First-principles data

r²SCAN predicts that Fe2TaSn in Fm-3m has a formation energy of -0.01 eV atom⁻¹.

r²SCAN predicts that Tb2Pt3Cr3Te6 in P-3m1 has a formation energy of -0.40 eV atom⁻¹.

HSEsol gives LiCuTe in F-43m a formation energy of -0.70 eV atom⁻¹.

r²SCAN+rVV10 predicts that RhMo2Te4 in P1 has a formation energy of -0.33 eV atom⁻¹.

r²SCAN+rVV10 gives Hg2ZnO3 in Cc a formation energy of -0.79 eV atom⁻¹.

r²SCAN gives Cu2VO5 in C2/m a formation energy of -1.45 eV atom⁻¹.

r²SCAN+rVV10 predicts that In5BiSe in P-3m1 has a formation energy of -0.10 eV atom⁻¹.

r²SCAN predicts that FeNi2Al3 in P-3m1 has a formation energy of -0.52 eV atom⁻¹.

r²SCAN+U gives FeSeF7 in Cmc2_1 a formation energy of -2.17 eV atom⁻¹.

r²SCAN+rVV10 predicts that Li2BeGeO4 in C222_1 has a formation energy of -2.39 eV atom⁻¹.

r²SCAN+rVV10 predicts that MgAg4 in I4/m has a formation energy of -0.09 eV atom⁻¹.

r²SCAN+rVV10 gives HfSbPS6 in P2_1 a formation energy of -0.78 eV atom⁻¹.

r²SCAN+U predicts that Ga2CrO5 in Pnnm has a formation energy of -2.04 eV atom⁻¹.

PBEsol gives Mo7ReSi16 in P4/mmm a formation energy of -0.58 eV atom⁻¹.

r²SCAN+rVV10 gives As4Te4 in P2_1/c a formation energy of 0.06 eV atom⁻¹.

r²SCAN gives K2NaP in P6_3/mmc a formation energy of -0.41 eV atom⁻¹.

r²SCAN0 predicts that potassium neodymium tetraphosphate (KNdP4O12) in P2_1 has a formation energy of -2.73 eV atom⁻¹.

r²SCAN predicts that Mg6As in R-3 has a formation energy of -0.05 eV atom⁻¹.

r²SCAN+rVV10 predicts that HfRu2Te6 in Pnma has a formation energy of -0.48 eV atom⁻¹.

r²SCAN+rVV10 gives Sn2Sb2O5 in Cmce a formation energy of -1.42 eV atom⁻¹.

r²SCAN predicts that YMo2N3 in C2/m has a formation energy of -1.00 eV atom⁻¹.

r²SCAN predicts that Fe2PdSn in P2_1/m has a formation energy of -0.14 eV atom⁻¹.

r²SCAN+rVV10 predicts that GaNbMoO7 in P-3 has a formation energy of -2.34 eV atom⁻¹.

PBEsol predicts that V3Mn3C in Fd-3m has a formation energy of -0.28 eV atom⁻¹.